Simulation summary

Within PBEsol, the (001) surface of LiInSi2O6 (C2/c) (10.1 Å film) is found to have a surface energy σ of 1.30 J m-2.
PrZnSbO (P4/nmm) was studied in HSE06, where its calculated E_gap equals 0.95 eV.
Within PBEsol, the (100) face of SrB₂C₂ (P4/mbm, #127) (10.8 Å thick film) is found to have an EA of 4.09 eV.
An Au dopant on a Pt site in Ti-Ir-Pt compound TiIrPt₂ (P4/mmm, #123) (1 of 16 replaced) was studied in PBEsol, where its ΔE_sub equals 1.02 eV.
A neutral Co-site vacancy (next to 8 Co and 4 Nb) in Ti-Ta-Nb-Co compound TiTaNbCo₉ (P4mm, #99) (48-atom simulation cell) was studied in PBEsol, where its density of states N(E) averaged over approximately EF ± 0.4 eV equals 1.232 states/eV per atom.
A neutral Zn-site vacancy in Zr-Rh-Zn-In compound ZrRhZnIn (F4̄3m, #216) (32 atoms per supercell, pure elements as reference) was studied in LDA, where its formation energy equals 0.44 eV.
Within GAM, an In dopant on a Sn site (site 2 of 6) in Sn₃GeSi₂ (Cm, #8) (1 of 18 replaced) (remark: doubtful: it includes the strain energy of another functional's geometry) is found to have a ΔE_sub of 0.55 eV.
the lithium uranium nitride Li₂UN₂ (P3̄m1, #164) was studied in r2SCAN+SOC, where its magnetization M equals 0.38 μB/atom.